r2SCAN+D3(BJ) run on Cd2Zr2P3Cl3 [C2/m, No. 12] (remark: doubtful: it includes the strain energy of another functional's geometry) finished: energy of formation = -0.97 eV/atom